Simulation summary

Q: What does r²SCAN+SOC give for the Ir(Sc) (q = 0) defect (14-fold site) in Sc3Ir2Zn [P4/mmm, No. 123] (24-site supercell, all Δμ = 0 relative to the elemental phases) (remark: doubtful: it includes the strain energy of another functional's geometry)?
A: The formation enthalpy is 1.8 eV.

Q: What does DFT-r2SCAN give for GdFeC2 [Amm2, No. 38]?
A: The density of states within about 0.2 eV of the Fermi energy is 0.445 states/eV per atom, the average electron speed at the Fermi level is 3.079 10⁵ m/s, the spin polarisation in the vicinity of the Fermi level is -39.92 % and the largest local spin magnetic moment μ_spin is 6.953 μ_B.

Task: estimate the DFT-PBEsol result for Ti6WIr5 [Cmmm, No. 65].
Answer: elastic Debye temperature θD 332.6 K

Task: estimate the DFT-HSE06 result for the Cu(Pd) (q = 0) defect in ordered Zr0.5Ti0.5PdCuAl [P-4m2, No. 115] (32-site supercell, all Δμ = 0 relative to the elemental phases) (remark: doubtful: it includes the strain energy of another functional's geometry).
Answer: formation enthalpy 1.2 eV

Task: estimate the DFT-PBEsol result for the Pd(S) (q = 0) defect in Pd6S [P-31c, No. 163] (cell size N_atoms = 42).
Answer: density of states within about 0.4 eV of the Fermi energy 0.800 states/eV per atom

Q: What does DFT-r2SCAN give for Pd2AuZn6 [P-62m, No. 189]?
A: The density of states within about 0.4 eV of the Fermi energy is 0.309 states/eV per atom.

Q: What does DFT-PBEsol give for the Hg(Ga) defect (5-fold site) in Sr2AgZn4Ga3 [C222, No. 21] (1 of 9 replaced)?
A: The a-axis length is 6.234 Å, the lattice parameter b is 6.215 Å, the unit cell dimension c is 10.46 Å, the average bond length at the dopant site (5 nearest neighbors) is 2.703 Å and the atomic volume change ΔΩ/Ω0 is 1.309 %.

Task: estimate the DFT-HSE06 result for Ba4N2HBr [R-3m].
Answer: E_f -0.9 eV/atom

Q: What does SevenNet-l3i5 (machine-learned potential) give for the Al(As) defect in PtPd5As [P4/mmm, No. 123] (1 of 4 replaced)?
A: The ΔE_sub is -0.8 eV.

Q: What does TM give for L12 Pt3In [Pm-3m]?
A: The density of states within about 0.4 eV of the Fermi energy is 0.703 states/eV per atom.

Q: What does PET-OMAD-S (machine-learned potential) give for Cu4Sn [P4/nbm, No. 125]?
A: The highest phonon frequency at q = 0 for the cell used in the calculation is 270.4 cm^-1.

Task: estimate the LDA+U result for Hg substituting for Cu in YCuO3 [Pbcm] (1 in 8).
Answer: net spin magnetic moment per cell 1 μ_B and largest local spin magnetic moment μ_spin 0.196 μ_B

Task: estimate the DFT-HSE06 result for rhombohedral BaBiO3 [R-3, No. 148].
Answer: computed band gap 1.0 eV

Q: What does DFT (LDA) give for an isolated sheet of WMo2Se4Te2 [Cm, No. 8] (1-layer slab) (remark: doubtful: it includes the strain energy of another functional's geometry)?
A: The E_f is -0.4 eV/atom.

Task: estimate the DFT-r2SCAN result for Sr5Mg4Zn [P4/mmm].
Answer: a-axis length 4.043 Å and unit cell dimension c 21.50 Å

Q: What does SOGGA11 give for Ca3As2P [P-62m, No. 189]?
A: The computed occupied-unoccupied gap is 0.000 eV.

Q: What does DFT-r2SCAN give for Ta substituting for Sc in Sc2Se [P63/mmc] (1 in 16)?
A: The ΔE_sub is 1.4 eV.

Q: What does DFT-r2SCAN give for the Hg(Au) defect in Ca4AuBi3 [P4/mmm, No. 123] (1 of 4 replaced)?
A: The a-axis length is 5.313 Å, the unit cell dimension c is 8.293 Å, the average bond length at the dopant site (8 nearest neighbors) is 3.384 Å and the atomic volume change ΔΩ/Ω0 is 0.714 %.

Q: What does DFT-HSE06 give for Ir3Zn [I4/mmm, No. 139]?
A: The density of states within about 0.2 eV of the Fermi energy is 0.427 states/eV per atom and the average electron speed at the Fermi level is 5.765 10⁵ m/s.

Q: What does DFT-PBEsol give for Sc4Co3Ge [P4/mmm, No. 123]?
A: The magnetization M is 0.1 Bohr magnetons per atom.

Task: estimate the DFT-PBEsol result for a neutral Al-on-Cr antisite in CrAl [Imma] (36-atom cell, Al-rich) (remark: doubtful: the cells may be in different spin or electronic states, so their differences needn't come from the stated change).
Answer: formation enthalpy 0.2 eV

Task: estimate the DFT-PBEsol result for Cu3AuIn8 [P422, No. 89].
Answer: E_f -0.1 eV/atom

Q: What does MEAM (force field) give for Co5Pd3 [Amm2, No. 38]?
A: The volume is 13 Å³ per atom.

Q: What does HSE03 give for ordered Cd0.6Hg0.4S0.4Te0.6 [Cm, No. 8]?
A: The computed direct gap Eg,dir is 0.428 eV.

Task: estimate the r²SCAN+SOC result for Mg3Y3Pt2Al [P-62m].
Answer: volume 22 Å³ per atom

Task: estimate the DFT-HSE06 result for the (110) surface of AgCu [P4/mmm] (8.2 Å film).
Answer: E_vac − EF 4.2 eV

Task: estimate the MACE-MPA-0 (machine-learned potential) result for a (100)-oriented surface of LaTaGe [P4/nmm, No. 129] (6.1 Å thick film).
Answer: specific surface energy 1.3 J m⁻²

Q: What does PET-MAD-S 1.6+D3(BJ) (machine-learned potential) give for AgInTeSe [I212121, No. 24]?
A: The E_f is -0.4 eV/atom.

Task: estimate the DFT-HSE06 result for the Sr(K) defect in KPtF6 [R-3m, No. 166] (25% Sr substitution) (remark: doubtful: the run may have ended in a false, metastable or unconverged electronic or spin state).
Answer: density of states within about 0.4 eV of the Fermi energy 0.669 states/eV per atom

Q: What does DFT (LDA) give for the H(i) (q = 0) defect in ordered In0.4Al0.6P0.8Sb0.2 [Cm, No. 8] (30-site supercell, all Δμ = 0 relative to the elemental phases) (remark: doubtful: it includes the strain energy of another functional's geometry)?
A: The formation enthalpy is 1.4 eV.

Q: What does HSE12 give for Ta3Mo5 [Im-3m, No. 229]?
A: The density of states within about 0.4 eV of the Fermi energy is 0.460 states/eV per atom.

Q: What does BEEF-vdW give for the (110) surface of MnCo4 [I4/m] (11.6 Å film)?
A: The magnetization M is 2.0 Bohr magnetons per atom.